{"compound": "rhombohedral VTi₃Te₆", "space_group": "R3̄", "system": "neutral Te antisite on the Ti site (Te(Ti)) (7-fold site), simulation box of 30 atoms", "method": "r²SCAN", "average outward breathing displacement of the defect's nearest neighbours [Å]": 0.218, "largest atomic shift in the host crystal [Å]": 0.787}
{"compound": "tetragonal Bi₃Pd₁₂Cr", "space_group": "P4/mmm", "system": "neutral Pd antisite on the Bi site (Pd(Bi)) (site 2 of 2), simulation box of 32 atoms", "method": "r²SCAN", "average outward breathing displacement of the defect's nearest neighbours [Å]": -0.042, "largest atomic shift in the host crystal [Å]": 0.148}
{"compound": "tetragonal AgAu₂", "space_group": "I4₁/amd", "system": "neutral Au-site vacancy (V(Au)) (next to 4 Ag and 8 Au), simulation box of 24 atoms", "method": "r²SCAN", "average outward breathing displacement of the defect's nearest neighbours [Å]": -0.039, "largest atomic shift in the host crystal [Å]": 0.085}
{"compound": "tetragonal AuSrBa₂", "space_group": "P4/mmm", "system": "neutral Au-site vacancy (V(Au)), simulation box of 32 atoms", "method": "r²SCAN", "average outward breathing displacement of the defect's nearest neighbours [Å]": 0.071, "largest atomic shift in the host crystal [Å]": 0.072}
{"compound": "CsRbSb2S4", "space_group": "C2", "system": "neutral Rb vacancy, 32-atom cell", "method": "r²SCAN", "average outward breathing displacement of the defect's nearest neighbours [Å]": 0.263, "largest atomic shift in the host crystal [Å]": 0.378}
{"compound": "tetragonal AgAu₅Si", "space_group": "P4/mmm", "system": "neutral Si-site vacancy (V(Si)), simulation box of 28 atoms", "method": "r²SCAN", "average outward breathing displacement of the defect's nearest neighbours [Å]": -0.072, "largest atomic shift in the host crystal [Å]": 0.073}
{"compound": "trigonal ZnCu₈La₃", "space_group": "P3m1", "system": "neutral Zn antisite on the Cu site (Zn(Cu)) (next to 6 Cu, 5 La and 1 Zn), simulation box of 36 atoms", "method": "r²SCAN", "average outward breathing displacement of the defect's nearest neighbours [Å]": 0.025, "largest atomic shift in the host crystal [Å]": 0.109}
{"compound": "trigonal AcLiSbH", "space_group": "P3m1", "system": "neutral Ac-site vacancy (V(Ac)), simulation box of 32 atoms", "method": "r²SCAN", "average outward breathing displacement of the defect's nearest neighbours [Å]": 0.233, "largest atomic shift in the host crystal [Å]": 0.920}
{"compound": "cubic AgPd₂Se₄", "space_group": "Fd3̄m", "system": "neutral Ag antisite on the Se site (Ag(Se)), simulation box of 56 atoms", "method": "r²SCAN", "average outward breathing displacement of the defect's nearest neighbours [Å]": 0.144, "largest atomic shift in the host crystal [Å]": 0.516}
{"compound": "tetragonal disodium chromate", "space_group": "I4̄2m", "system": "neutral Cr antisite on the Na site (Cr(Na)), simulation box of 28 atoms", "method": "r²SCAN", "average outward breathing displacement of the defect's nearest neighbours [Å]": -0.409, "largest atomic shift in the host crystal [Å]": 0.440}
{"compound": "rhombohedral ordered InAs₀.₈₇₅Sb₀.₁₂₅", "space_group": "R3", "system": "neutral As antisite on the In site (As(In)) (site 1 of 4), simulation box of 32 atoms", "method": "r²SCAN", "average outward breathing displacement of the defect's nearest neighbours [Å]": -0.088, "largest atomic shift in the host crystal [Å]": 0.355}
{"compound": "tetragonal Al₄PtFe₃", "space_group": "P4/mmm", "system": "neutral Fe-site vacancy (V(Fe)) (site 1 of 3), simulation box of 32 atoms", "method": "GGA-PBEsol", "average outward breathing displacement of the defect's nearest neighbours [Å]": -0.031, "largest atomic shift in the host crystal [Å]": 0.051}
{"compound": "monoclinic YK₂SbTe₄", "space_group": "P2/m", "system": "neutral Y antisite on the Sb site (Y(Sb)), simulation box of 32 atoms", "method": "r²SCAN", "average outward breathing displacement of the defect's nearest neighbours [Å]": 0.012, "largest atomic shift in the host crystal [Å]": 0.027}
{"compound": "orthorhombic CuAu₃Ba₂", "space_group": "Fmmm", "system": "neutral Au-site vacancy (V(Au)) (site 2 of 2), simulation box of 36 atoms", "method": "r²SCAN", "average outward breathing displacement of the defect's nearest neighbours [Å]": 0.010, "largest atomic shift in the host crystal [Å]": 0.082}
{"compound": "monoclinic Zn₉Mg₂Sr", "space_group": "C2/m", "system": "neutral Zn antisite on the Mg site (Zn(Mg)), simulation box of 36 atoms", "method": "r²SCAN", "average outward breathing displacement of the defect's nearest neighbours [Å]": -0.013, "largest atomic shift in the host crystal [Å]": 0.054}
{"compound": "monoclinic ordered HfSSe₀.₆Te₀.₄", "space_group": "Cm", "system": "neutral Te antisite on the Se site (Te(Se)) (site 3 of 3), simulation box of 30 atoms", "method": "r2SCAN+D3(BJ)", "average outward breathing displacement of the defect's nearest neighbours [Å]": 0.042, "largest atomic shift in the host crystal [Å]": 0.046}